DFT results

Formula  Space group  Case  Functional  Result  lab value
ordered Ga₀.₅Al₀.₅N  P3m1  uniaxial [0001] strain of +2%  PBEsol  mean transverse strain -0.362 %  -
CrMnP₈  C2  -  PBE  magnetic moment 0.1 μB per atom  -
ordered Ga₀.₆₂₅Al₀.₃₇₅Se  P3m1  +2% biaxial strain in (0001), no Poisson relaxation  r²SCAN+D3(BJ)  mean distance to the nearest neighbour 2.470 Å; shortest distance from Al to its first shell of neighbours 2.462 Å; longest distance from Al to its first shell of neighbours 2.487 Å  -
CuS₂  Pnnm  uniaxial [100] strain of +0.5%  PBE  lattice constant a 4.743 Å; lattice constant b 5.844 Å; lattice constant c 3.624 Å; density 4.220 g/cm³; mean distance to the nearest neighbour 2.175 Å; shortest distance from S to its first shell of neighbours 2.035 Å  unstrained CuS2 (pyrite type, Pa-3): density = 4.24 g/cm³